DFT results

According to r²SCAN, the Ca-Pt compound Ca$_2$Pt (Pnma) has a total magnetic moment per atom of 0.00 μB/atom.
According to r²SCAN, K$_2$La$_2$AlNb$_2$O$_{10}$ (I4/mmm) has a total magnetic moment per atom of 0.00 μB/atom.
According to r²SCAN, KAg$_3$Bi$_3$AuCr$_{16}$O$_{56}$ (I4) has a total magnetic moment per atom of 0.00 μB/atom.
At the r²SCAN+rVV10 level, Cu$_4$NiPt$_4$IrTe$_{11}$I$_4$ (C2/m) shows a total magnetic moment per atom of 0.00 μB/atom.
According to r²SCAN, Ba2MgF6 (I4/mmm) has a total magnetic moment per atom of 0.00 μB/atom.
At the HSE06+D3 level, HgZnSbI (Pmma) shows a total magnetic moment per atom of 0.00 μB/atom.
At the r²SCAN level, Pd5AgBe4 (P4/mmm, tetragonal) shows a total magnetic moment per atom of 0.00 μB/atom.
According to r²SCAN, the cobalt hafnium germanide Co$_2$HfGe (P6$_3$/mmc) has a total magnetic moment per atom of 0.00 μB/atom.
According to r²SCAN, Ag3Si3AsH3I3 (P-1) has a total magnetic moment per atom of 0.00 μB/atom.
At the r²SCAN level, the holmium aluminum germanide Ho$_2$AlGe$_2$ (Immm) (remark: 4f moments left out) shows a total magnetic moment per atom of 0.00 μB/atom.
According to HSE, the magnesium tungsten nitride Mg$_3$WN$_4$ (Pmn2$_1$) has a total magnetic moment per atom of 0.00 μB/atom.
According to r²SCAN+rVV10, the bismuth platinum oxide BiPtO (P4/nmm) has a total magnetic moment per atom of 0.00 μB/atom.
According to r²SCAN+rVV10, BaAl2Te4 (Cccm) has a total magnetic moment per atom of 0.00 μB/atom.
According to HSEsol, BaGaAlSe4 (I222) has a total magnetic moment per atom of 0.00 μB/atom.
According to r²SCAN, RbBa$_7$Sc$_4$Nb$_4$O$_{24}$ (Cm) has a total magnetic moment per atom of 0.00 μB/atom.
According to r²SCAN+rVV10, SiSe2 (P-3m1) has a total magnetic moment per atom of 0.00 μB/atom.
At the r²SCAN level, Cu2O (Fd-3m) shows a total magnetic moment per atom of 0.00 μB/atom.
According to r²SCAN, the potassium manganese antimonide KMn$_3$Sb$_4$ (P$\bar{3}$m1) (remark: the magnetic order is undecided) has a total magnetic moment per atom of 1.30 μB/atom.
At the r²SCAN level, KLaCo$_4$Ge$_2$As$_2$ (P4/mmm) shows a total magnetic moment per atom of 0.00 μB/atom.
At the r²SCAN level, the barium magnesium carbide BaMgC (P4/nmm) (remark: the magnetic order is undecided) shows a total magnetic moment per atom of 0.18 μB/atom.
At the HSE level, ThZr2N4 (Pnma) shows a total magnetic moment per atom of 0.00 μB/atom.
According to r²SCAN, the cesium scandium selenide CsSc$_4$Se$_6$ (P2/m) has a total magnetic moment per atom of 0.00 μB/atom.
At the r²SCAN+rVV10 level, Sr$_3$MgZnAs$_2$Se$_2$ (R3m) shows a total magnetic moment per atom of 0.00 μB/atom.
At the r²SCAN level, Sr2Zr3N5 (P63/mmc) shows a total magnetic moment per atom of 0.00 μB/atom.
At the r²SCAN+rVV10 level, BaTe (P63/mmc) shows a total magnetic moment per atom of 0.00 μB/atom.
According to r²SCAN+rVV10, LiAg3HfTe4 (P-43m) has a total magnetic moment per atom of 0.00 μB/atom.
At the r²SCAN+U level, the nickel scandium oxide Ni$_2$Sc$_2$O$_7$ (Fd$\bar{3}$m) shows a total magnetic moment per atom of 0.00 μB/atom.
According to r²SCAN+rVV10, β-HgS (F-43m) has a total magnetic moment per atom of 0.00 μB/atom.
According to r²SCAN, SrHf$_8$C$_2$N$_8$ (P2/c) has a total magnetic moment per atom of 0.00 μB/atom.
At the r²SCAN level, the strontium nickel silicide Sr$_2$NiSi$_2$ (P2$_1$/m) (remark: the magnetic order is undecided) shows a total magnetic moment per atom of 0.00 μB/atom.
According to HSE, K$_8$Bi$_7$SbO$_{24}$ (R3) has a total magnetic moment per atom of 0.00 μB/atom.
At the r²SCAN level, PdHg2 (P4/mmm) shows a total magnetic moment per atom of 0.00 μB/atom.